Calculated properties

At the r2SCAN+D3(BJ) level, SbAsS$_{2}$I$_{2}$ (P2$_{1}$/m) ((4,4) superlattice) shows a Sb–neighbour distance averaged over the 3 closest atoms of 2.612 Å and an As–neighbour distance averaged over the 3 closest atoms of 2.470 Å.